crystal; space group; case; method; median mean free path of heat carriers [nm]; median heat-carrier speed [km s⁻¹]; median lifetime of heat-carrying phonons [ps]
half-Heusler TaFeSb; F-43m; at 300 K; DFT-r2SCAN; 65; 2.8; 23
CdInPSe; R3m; at 300 K; r2SCAN+rVV10; 130; 2.0; 66
orthorhombic SmOF (samarium oxyfluoride); Pnma, no. 62; at 300 K; DFT-r2SCAN; 5.2; 2.2; 2.2
orthorhombic Zn₂GeAs₄; Pnma, no. 62; at 300 K; DFT-r2SCAN; 96; 2.2; 42
MgZnSe2; I-42d; at 300 K; r2SCAN+rVV10; 160; 2.3; 57
orthorhombic Sr₂CaAs₂; Ibam, no. 72; at 600 K; r2SCAN+rVV10; 2.2; 1.9; 1.3
tetragonal BaBe₂N₂; I4/mcm, no. 140; at 300 K; DFT-r2SCAN; 17; 5.0; 3.2
monoclinic K₂Sc₂SnS₆; C2/m, no. 12; at 600 K; r2SCAN+rVV10; 11; 2.8; 3.4
orthorhombic PtGe₂ (platinum digermanide); Pnnm, no. 58; at 600 K; DFT-r2SCAN; 31; 2.4; 12
orthorhombic MgSeO₄ (magnesium selenate); Pnma, no. 62; at 300 K; DFT-r2SCAN; 14; 3.0; 4.5
orthorhombic RbCdCl₃ (rubidium cadmium chloride); Pnma, no. 62; at 300 K; r2SCAN+rVV10; 11; 1.6; 6.5
Lu2GeO5; Pnma; at 600 K; DFT-r2SCAN; 42; 2.9; 11